| compound | case | functional | computed E_g [eV] |
|---|---|---|---|
| (1 1 0) zinc-blende SnC surface | 5.4 Å film, hydrogen-capped | WC | 2.31 |